{"compound": "ZrO2", "space_group": "P42/nmc", "system": "Al on Zr's site", "method": "DD-RSH-CAM", "off-centre displacement of the Al atom at charge +3 [angstrom]": 0.45}